DFT results

NbCrCo (Imma) | r2SCAN | longest Cr bond length in the first coordination shell: 2.403 Å